Calculated properties

We ran HSE06@PBE on the (100) surface of ZrGeO4 (I-4m2) (3.9 Å film) and found that its conduction band minimum below the vacuum level is 4.14 eV.
As measured, the (110) surface of GaSb (F-43m) has an electron affinity of 4.06 eV (single crystal, (110) face, photoelectric threshold minus gap). We ran PBE on the zinc-blende GaSb(110) surface (F-43m) (t_film = 10.8 Å) and found that its conduction band minimum below the vacuum level is 3.79 eV.